* La<sub>2</sub>Pt<sub>3</sub>Sb (space group Fmmm): DFT-r2SCAN ε<sub>2</sub> at 0.5 eV excluding the intraband (Drude) term 38, ε<sub>2</sub> at 0.75 eV excluding the intraband (Drude) term 36, ε<sub>2</sub> at 1 eV excluding the intraband (Drude) term 40, ε<sub>2</sub> at 1.25 eV excluding the intraband (Drude) term 39, ε<sub>2</sub> at 1.5 eV excluding the intraband (Drude) term 25, ε<sub>2</sub> at 2 eV excluding the intraband (Drude) term 18
* Ca2Au2InAl3 (space group Cm): DFT-r2SCAN ε<sub>2</sub> at 0.5 eV excluding the intraband (Drude) term 35, ε<sub>2</sub> at 0.75 eV excluding the intraband (Drude) term 29, ε<sub>2</sub> at 1 eV excluding the intraband (Drude) term 19, ε<sub>2</sub> at 1.25 eV excluding the intraband (Drude) term 18, ε<sub>2</sub> at 1.5 eV excluding the intraband (Drude) term 19, ε<sub>2</sub> at 2 eV excluding the intraband (Drude) term 22
* BaPt2In2 (space group I4/mmm): DFT-r2SCAN ε<sub>2</sub> at 3 eV excluding the intraband (Drude) term 9.6, ε<sub>2</sub> at 5 eV excluding the intraband (Drude) term 4.8
* YNi<sub>2</sub>Al<sub>5</sub> (space group Immm): DFT-r2SCAN ε<sub>2</sub> at 0.5 eV excluding the intraband (Drude) term 34, ε<sub>2</sub> at 0.75 eV excluding the intraband (Drude) term 29, ε<sub>2</sub> at 1 eV excluding the intraband (Drude) term 27, ε<sub>2</sub> at 1.25 eV excluding the intraband (Drude) term 21, ε<sub>2</sub> at 1.5 eV excluding the intraband (Drude) term 19, ε<sub>2</sub> at 2 eV excluding the intraband (Drude) term 28
* Ti<sub>2</sub>Ga<sub>2</sub>Al (space group Cmc2<sub>1</sub>): DFT-r2SCAN ε<sub>2</sub> at 0.5 eV excluding the intraband (Drude) term 68, ε<sub>2</sub> at 0.75 eV excluding the intraband (Drude) term 47, ε<sub>2</sub> at 1 eV excluding the intraband (Drude) term 36, ε<sub>2</sub> at 1.25 eV excluding the intraband (Drude) term 32, ε<sub>2</sub> at 1.5 eV excluding the intraband (Drude) term 27, ε<sub>2</sub> at 2 eV excluding the intraband (Drude) term 19
* Ba<sub>3</sub>Sn<sub>2</sub>Ge<sub>4</sub> (space group C2/m): DFT-r2SCAN ε<sub>2</sub> at 0.5 eV excluding the intraband (Drude) term 16, ε<sub>2</sub> at 0.75 eV excluding the intraband (Drude) term 11, ε<sub>2</sub> at 1 eV excluding the intraband (Drude) term 11, ε<sub>2</sub> at 1.25 eV excluding the intraband (Drude) term 12, ε<sub>2</sub> at 1.5 eV excluding the intraband (Drude) term 16, ε<sub>2</sub> at 2 eV excluding the intraband (Drude) term 18
* Sc<sub>4</sub>BBr<sub>2</sub>Cl<sub>3</sub> (space group C2/m): DFT-r2SCAN ε<sub>2</sub> at 0.5 eV excluding the intraband (Drude) term 4.8, ε<sub>2</sub> at 0.75 eV excluding the intraband (Drude) term 0.62, ε<sub>2</sub> at 1 eV excluding the intraband (Drude) term 0.53, ε<sub>2</sub> at 1.25 eV excluding the intraband (Drude) term 0.79, ε<sub>2</sub> at 1.5 eV excluding the intraband (Drude) term 2.7, ε<sub>2</sub> at 2 eV excluding the intraband (Drude) term 7.7
* Mg<sub>2</sub>Hf<sub>3</sub>Ag<sub>2</sub> (space group Cmmm): DFT-r2SCAN ε<sub>2</sub> at 3 eV excluding the intraband (Drude) term 11, ε<sub>2</sub> at 5 eV excluding the intraband (Drude) term 4.3
* Sc<sub>2</sub>RhSi<sub>2</sub> (space group C2/m): DFT-r2SCAN ε<sub>2</sub> at 0.5 eV excluding the intraband (Drude) term 47, ε<sub>2</sub> at 0.75 eV excluding the intraband (Drude) term 33, ε<sub>2</sub> at 1 eV excluding the intraband (Drude) term 24, ε<sub>2</sub> at 1.25 eV excluding the intraband (Drude) term 23, ε<sub>2</sub> at 1.5 eV excluding the intraband (Drude) term 22, ε<sub>2</sub> at 2 eV excluding the intraband (Drude) term 16
* MnNiRhIn (space group F-43m): DFT-r2SCAN ε<sub>2</sub> at 0.5 eV excluding the intraband (Drude) term 31, ε<sub>2</sub> at 0.75 eV excluding the intraband (Drude) term 18, ε<sub>2</sub> at 1 eV excluding the intraband (Drude) term 14, ε<sub>2</sub> at 1.25 eV excluding the intraband (Drude) term 15, ε<sub>2</sub> at 1.5 eV excluding the intraband (Drude) term 17, ε<sub>2</sub> at 2 eV excluding the intraband (Drude) term 14
* Rh<sub>2</sub>CuAl<sub>3</sub> (space group P4/mmm): DFT-r2SCAN ε<sub>2</sub> at 3 eV excluding the intraband (Drude) term 9.9, ε<sub>2</sub> at 5 eV excluding the intraband (Drude) term 6.7
* Ba<sub>2</sub>CuIn<sub>7</sub> (space group P-4m2): DFT-r2SCAN ε<sub>2</sub> at 0.5 eV excluding the intraband (Drude) term 62, ε<sub>2</sub> at 0.75 eV excluding the intraband (Drude) term 24, ε<sub>2</sub> at 1 eV excluding the intraband (Drude) term 21, ε<sub>2</sub> at 1.25 eV excluding the intraband (Drude) term 21, ε<sub>2</sub> at 1.5 eV excluding the intraband (Drude) term 27, ε<sub>2</sub> at 2 eV excluding the intraband (Drude) term 21
* AuZn<sub>3</sub>Ga (space group P2<sub>1</sub>): DFT-r2SCAN ε<sub>2</sub> at 3 eV excluding the intraband (Drude) term 13, ε<sub>2</sub> at 5 eV excluding the intraband (Drude) term 2.8
* Sr2Pd6As (space group C2/m): DFT-r2SCAN ε<sub>2</sub> at 3 eV excluding the intraband (Drude) term 10, ε<sub>2</sub> at 5 eV excluding the intraband (Drude) term 5.3
* Au<sub>2</sub>Al (space group Cmc2<sub>1</sub>): DFT-r2SCAN ε<sub>2</sub> at 0.5 eV excluding the intraband (Drude) term 66, ε<sub>2</sub> at 0.75 eV excluding the intraband (Drude) term 62, ε<sub>2</sub> at 1 eV excluding the intraband (Drude) term 57, ε<sub>2</sub> at 1.25 eV excluding the intraband (Drude) term 66, ε<sub>2</sub> at 1.5 eV excluding the intraband (Drude) term 55, ε<sub>2</sub> at 2 eV excluding the intraband (Drude) term 34
* NiIr<sub>2</sub>Zn<sub>3</sub> (space group Cmmm): DFT-r2SCAN ε<sub>2</sub> at 3 eV excluding the intraband (Drude) term 12, ε<sub>2</sub> at 5 eV excluding the intraband (Drude) term 6.2